Computed values

MnFe4Ni(010) slab [Amm2], 7.1 Å slab by DFT (PBEsol) => surface energy 2.71 J/m2
Pt3Ni4 [R3m], Fe incorporated on the Ni sublattice (Fe_{Ni}) (site 3 of 4), doped with 6.25% iron by DFT (PBEsol) => lattice constant a 2.654 Å, lattice constant c 43.91 Å, mean distance from the doped site to its 12 nearest neighbours 2.543 Å, change in volume per atom 0.173 %